DFT results

[r2SCAN] monoclinic HfO2 [P21/c], interstitial Ta, charge +1 (remark: such values missed their lab check, which had only other elements; the frozen core may make Hf's shifts 10 to 20% too large): initial-state Hf 4f core-level binding energy shift relative to the pristine crystal for an atom 3.3 Å from the defect center (higher value of 2 inequivalent site types at that distance) = 0.31 eV
[r2SCAN] HfZrO4 [Pc], N on O's site next to a vacancy of O, polar orthorhombic phase, Hf and Zr in alternate (001) planes, charge +1, on the O site with 2 Hf at 2.04 to 2.13 Å and 1 Zr at 2.17 Å and the O site with 2 Hf at 2.13 to 2.25 Å and 2 Zr at 2.13 to 2.26 Å (remark: such values missed their lab check, which had only other elements): Hf 4f binding energy shift relative to defect-free bulk in the initial-state approximation (single atom 1.9 Å from the defect centre) = -0.32 eV, Zr 3d binding energy shift relative to defect-free bulk in the initial-state approximation (single atom 2.0 Å from the defect centre) = -0.17 eV, Hf 4f binding energy shift relative to defect-free bulk in the initial-state approximation (single atom 2.7 Å from the defect centre) = 0.02 eV, Zr 3d binding energy shift relative to defect-free bulk in the initial-state approximation (single atom 3.2 Å from the defect centre) = 0.15 eV, Hf 4f binding energy shift relative to defect-free bulk in the initial-state approximation (single atom 3.4 Å from the defect centre) = 0.39 eV, Zr 3d binding energy shift relative to defect-free bulk in the initial-state approximation (single atom 4.7 Å from the defect centre) = 0.29 eV
[r2SCAN] HfSiO4 (hafnium silicate) [I41/amd, #141], hydrogen interstitial defect (H_i), net charge +1 e (remark: such values missed their lab check, which had only other elements; the frozen core may make Hf's shifts 10 to 20% too large): Hf 4f binding energy shift relative to defect-free bulk in the initial-state approximation (single atom 2.5 Å from the defect centre) = 0.48 eV, initial-state Hf 4f core-level binding-energy shift relative to the perfect crystal (single atom 2.9 Å from the defect center, lower value of the 2 inequivalent sites at that distance) = 0.30 eV, initial-state Hf 4f core-level binding energy shift relative to the pristine crystal for an atom 2.9 Å from the defect center (higher value of 2 inequivalent site types at that distance) = 0.47 eV